First-principles data

anatase hafnium dioxide [I4<sub>1</sub>/amd], -0.5% (001) biaxial strain
functional: vdW-DF
lowest optical phonon frequency at Γ (imaginary shown as negative): 110.9 cm⁻¹